Compound  Symmetry  System  Functional  Result  experiment
V2AlC MAX phase  P63/mmc  (10-10) surface, 5.0 Å film  DFT-LDA  WF 4.51 eV  -
SnS  #62  (010) face, t$_{film}$ = 8.0 Å  MS2  VBM depth below vacuum 5.22 eV  SnS (Pnma): ionisation energy 4.71 eV (single crystal, 300 K, XPS)
BaSi  #63  -  DFT (PBEsol)  density of states N(E) averaged over approximately E$_F$ ± 0.2 eV 0.360 states/eV per atom  -
Zn2Al3  Immm  (001) surface, 21.2 Å film  PET-MAD-S 1.6 (machine-learned potential)  surface energy 1.08 J m-2  -
Pt3TeSe5  R3  -  PBE+D3(BJ)  average volume per atom 20.5 Å³ per atom  -
WMoC  #156  -  PET-MAD-S 1.6 (machine-learned potential)  average volume per atom 12.5 Å³ per atom  -
PbSnS2  Amm2  neutral Pb vacancy, 24-atom cell  r2SCAN meta-GGA  average outward displacement of the defect's nearest neighbors 0.081 Å; greatest distance moved by any host atom 0.352 Å  -
BeFeCoSi  #216  -  DFT-LDA  calculated energy band gap 0.00 eV  -